First-principles data

## O2Ti(B) [#12], (001) surface plane, on: cation
r2SCAN+U results
adsorption energy E_ads of H2O on a surface metal or metalloid cation: -0.57 eV
adsorption energy E_ads of NH3 on a surface metal or metalloid cation: -0.73 eV
relative energy of adsorption ΔE_ad(H2O) − ΔE_ad(NH3) at a surface metal or metalloid ion: 0.16 eV

## GaVO4 [P3121], (01-12) surface, on: cation
r2SCAN+U results
adsorption energy E_ads of H2O on a surface metal or metalloid cation: -1.01 eV
adsorption energy E_ads of NH3 on a surface metal or metalloid cation: -1.66 eV
relative energy of adsorption ΔE_ad(H2O) − ΔE_ad(NH3) at a surface metal or metalloid ion: 0.65 eV

## triclinic Cu2Ni4O12Te3 (001) surface [#2]
r2SCAN+U results
adsorption energy E_ads of H2O on a surface metal or metalloid cation: -0.93 eV
adsorption energy E_ads of NH3 on a surface metal or metalloid cation: -1.52 eV

## monoclinic NiO18Ti8 (001) surface [#12], on: cation
DFT (r2SCAN) results
adsorption energy E_ads of H2O on a surface metal or metalloid cation: -1.09 eV
adsorption energy E_ads of NH3 on a surface metal or metalloid cation: -1.74 eV
relative energy of adsorption ΔE_ad(H2O) − ΔE_ad(NH3) at a surface metal or metalloid ion: 0.66 eV

## monoclinic O3W (100) surface [#14], on: cation, u: W 0
r2SCAN+U with 0 eV on W results
adsorption energy E_ads of H2O on a surface metal or metalloid cation: -0.95 eV
adsorption energy E_ads of NH3 on a surface metal or metalloid cation: -1.31 eV
relative energy of adsorption ΔE_ad(H2O) − ΔE_ad(NH3) at a surface metal or metalloid ion: 0.36 eV

## cubic Cr5O12 (100) surface [#230]
r2SCAN+U results
adsorption energy E_ads of H2O on a surface metal or metalloid cation: -1.39 eV
adsorption energy E_ads of NH3 on a surface metal or metalloid cation: -1.70 eV
relative energy of adsorption ΔE_ad(H2O) − ΔE_ad(NH3) at a surface metal or metalloid ion: 0.32 eV

## monoclinic Ga2Mo3O12 (001) surface [#14], on: cation
r2SCAN+U results
adsorption energy E_ads of H2O on a surface metal or metalloid cation: -1.03 eV
adsorption energy E_ads of NH3 on a surface metal or metalloid cation: -1.45 eV
relative energy of adsorption ΔE_ad(H2O) − ΔE_ad(NH3) at a surface metal or metalloid ion: 0.42 eV

## monoclinic NdO4Sb (010) surface [#15]
DFT (r2SCAN) results
remark: with the H2O split
adsorption energy E_ads of H2O on a surface metal or metalloid cation: -1.21 eV
relative energy of adsorption ΔE_ad(H2O) − ΔE_ad(NH3) at a surface metal or metalloid ion: -0.05 eV

## Ti4O5 [I4/m], (310) surface, on: cation
r2SCAN+U results
adsorption energy E_ads of H2O on a surface metal or metalloid cation: -0.79 eV
adsorption energy E_ads of NH3 on a surface metal or metalloid cation: -0.92 eV
relative energy of adsorption ΔE_ad(H2O) − ΔE_ad(NH3) at a surface metal or metalloid ion: 0.13 eV

## monoclinic O3Ti2 (10-1) surface [#15], on: cation
r2SCAN+U results
adsorption energy E_ads of H2O on a surface metal or metalloid cation: -1.10 eV
adsorption energy E_ads of NH3 on a surface metal or metalloid cation: -1.19 eV
relative energy of adsorption ΔE_ad(H2O) − ΔE_ad(NH3) at a surface metal or metalloid ion: 0.09 eV

## HfTiO4 [C2/m], (001) surface, on: cation
DFT (r2SCAN) results
adsorption energy E_ads of H2O on a surface metal or metalloid cation: -0.88 eV
adsorption energy E_ads of NH3 on a surface metal or metalloid cation: -1.12 eV
relative energy of adsorption ΔE_ad(H2O) − ΔE_ad(NH3) at a surface metal or metalloid ion: 0.24 eV

## Ta2O5 [C2/m], (311) surface, on: cation
DFT (r2SCAN) results
adsorption energy E_ads of H2O on a surface metal or metalloid cation: -0.95 eV
adsorption energy E_ads of NH3 on a surface metal or metalloid cation: -1.18 eV
relative energy of adsorption ΔE_ad(H2O) − ΔE_ad(NH3) at a surface metal or metalloid ion: 0.23 eV

## tetragonal O4V3 (101) surface [#109], on: cation
r2SCAN+U results
remark: with the H2O split
adsorption energy E_ads of H2O on a surface metal or metalloid cation: -2.28 eV
relative energy of adsorption ΔE_ad(CO) − ΔE_ad(H2O) at a surface metal or metalloid ion: 1.06 eV

## triclinic Cu2O11Ti5 (100) surface [#2]
r2SCAN+U results
remark: with the H2O split
adsorption energy E_ads of H2O on a surface metal or metalloid cation: -1.71 eV

## Ni17Rh2O20 [P-1], (11-6) surface, on: cation
DFT (r2SCAN) results
adsorption energy E_ads of H2O on a surface metal or metalloid cation: -1.13 eV
adsorption energy E_ads of NH3 on a surface metal or metalloid cation: -1.66 eV
relative energy of adsorption ΔE_ad(H2O) − ΔE_ad(NH3) at a surface metal or metalloid ion: 0.54 eV

## PbTcO3 [P31c], (10-10) surface, on: cation
DFT (r2SCAN) results
remark: with the H2O split
adsorption energy E_ads of H2O on a surface metal or metalloid cation: -1.22 eV
relative energy of adsorption ΔE_ad(CO) − ΔE_ad(H2O) at a surface metal or metalloid ion: 0.02 eV

## orthorhombic O4ScV (010) surface [#63], on: cation
DFT (r2SCAN) results
adsorption energy E_ads of H2O on a surface metal or metalloid cation: -0.82 eV
adsorption energy E_ads of NH3 on a surface metal or metalloid cation: -1.06 eV
relative energy of adsorption ΔE_ad(H2O) − ΔE_ad(NH3) at a surface metal or metalloid ion: 0.25 eV

## monoclinic IrO16Sc3V4 (311) surface [#12], on: cation
r2SCAN+U results
adsorption energy E_ads of H2O on a surface metal or metalloid cation: -1.58 eV
adsorption energy E_ads of NH3 on a surface metal or metalloid cation: -2.49 eV
relative energy of adsorption ΔE_ad(H2O) − ΔE_ad(NH3) at a surface metal or metalloid ion: 0.91 eV

## triclinic NiO16Ti7 (210) surface [#2], on: cation
DFT (r2SCAN) results
adsorption energy E_ads of H2O on a surface metal or metalloid cation: -1.58 eV
adsorption energy E_ads of NH3 on a surface metal or metalloid cation: -2.12 eV
relative energy of adsorption ΔE_ad(H2O) − ΔE_ad(NH3) at a surface metal or metalloid ion: 0.54 eV

## FeTi2VO6 [P1], (100) surface, on: cation
r2SCAN+U results
remark: with the H2O split
adsorption energy E_ads of H2O on a surface metal or metalloid cation: -1.46 eV
relative energy of adsorption ΔE_ad(CO) − ΔE_ad(H2O) at a surface metal or metalloid ion: 0.36 eV

## orthorhombic AgO4S (110) surface [#62], on: cation
DFT (r2SCAN) results
adsorption energy E_ads of H2O on a surface metal or metalloid cation: -0.78 eV
adsorption energy E_ads of NH3 on a surface metal or metalloid cation: -1.38 eV
relative energy of adsorption ΔE_ad(H2O) − ΔE_ad(NH3) at a surface metal or metalloid ion: 0.60 eV

## monoclinic Ba10Cu2Nb15O50Rb3 (001) surface [#10], on: cation
DFT (r2SCAN) results
adsorption energy E_ads of H2O on a surface metal or metalloid cation: -0.68 eV
adsorption energy E_ads of NH3 on a surface metal or metalloid cation: -1.12 eV
relative energy of adsorption ΔE_ad(H2O) − ΔE_ad(NH3) at a surface metal or metalloid ion: 0.44 eV

## rhombohedral CuMgNbO6Ti (0001) surface [#148], on: cation
r2SCAN+U results
adsorption energy E_ads of H2O on a surface metal or metalloid cation: -0.54 eV
adsorption energy E_ads of NH3 on a surface metal or metalloid cation: -0.90 eV
relative energy of adsorption ΔE_ad(H2O) − ΔE_ad(NH3) at a surface metal or metalloid ion: 0.36 eV

## SrTa2O6 [Pnma], (010) surface, on: cation
DFT (r2SCAN) results
adsorption energy E_ads of H2O on a surface metal or metalloid cation: -1.11 eV
adsorption energy E_ads of NH3 on a surface metal or metalloid cation: -1.13 eV
relative energy of adsorption ΔE_ad(H2O) − ΔE_ad(NH3) at a surface metal or metalloid ion: 0.02 eV

## MgTe2O5 [Pbcn], (001) surface, on: cation
DFT (r2SCAN) results
adsorption energy E_ads of H2O on a surface metal or metalloid cation: -0.85 eV
adsorption energy E_ads of NH3 on a surface metal or metalloid cation: -0.74 eV
relative energy of adsorption ΔE_ad(H2O) − ΔE_ad(NH3) at a surface metal or metalloid ion: -0.12 eV

## Lu2Si2O7 [C2/m], (110) surface, on: cation
DFT (r2SCAN) results
adsorption energy E_ads of H2O on a surface metal or metalloid cation: -1.25 eV
adsorption energy E_ads of NH3 on a surface metal or metalloid cation: -1.20 eV
relative energy of adsorption ΔE_ad(H2O) − ΔE_ad(NH3) at a surface metal or metalloid ion: -0.05 eV

## monoclinic GaIrO8V2 (112) surface [#12], on: cation
r2SCAN+U results
adsorption energy E_ads of H2O on a surface metal or metalloid cation: -1.45 eV
adsorption energy E_ads of NH3 on a surface metal or metalloid cation: -2.39 eV
relative energy of adsorption ΔE_ad(H2O) − ΔE_ad(NH3) at a surface metal or metalloid ion: 0.94 eV

## Sc2V3O8 [P-1], (010) surface
r2SCAN+U results
adsorption energy E_ads of H2O on a surface metal or metalloid cation: -1.36 eV
adsorption energy E_ads of CO on a surface metal or metalloid cation: -0.79 eV
relative energy of adsorption ΔE_ad(CO) − ΔE_ad(H2O) at a surface metal or metalloid ion: 0.58 eV

## Fe2SiO4 [R-3], (11-20) surface, on: cation
r2SCAN+U results
remark: with the H2O split
adsorption energy E_ads of H2O on a surface metal or metalloid cation: -1.35 eV
relative energy of adsorption ΔE_ad(H2O) − ΔE_ad(NH3) at a surface metal or metalloid ion: 0.01 eV

## monoclinic CoGa5O9 (100) surface [#12], on: cation
DFT (r2SCAN) results
adsorption energy E_ads of H2O on a surface metal or metalloid cation: -1.14 eV
adsorption energy E_ads of NH3 on a surface metal or metalloid cation: -1.70 eV
relative energy of adsorption ΔE_ad(H2O) − ΔE_ad(NH3) at a surface metal or metalloid ion: 0.56 eV

## monoclinic O24PdTi11 (113) surface [#3]
r2SCAN+U results
adsorption energy E_ads of H2O on a surface metal or metalloid cation: -2.02 eV
adsorption energy E_ads of NH3 on a surface metal or metalloid cation: -2.52 eV
relative energy of adsorption ΔE_ad(H2O) − ΔE_ad(NH3) at a surface metal or metalloid ion: 0.50 eV

## NiTi4O10 [I41/a], (211) surface, on: cation
DFT (r2SCAN) results
adsorption energy E_ads of H2O on a surface metal or metalloid cation: -0.99 eV
adsorption energy E_ads of NH3 on a surface metal or metalloid cation: -1.76 eV
relative energy of adsorption ΔE_ad(H2O) − ΔE_ad(NH3) at a surface metal or metalloid ion: 0.78 eV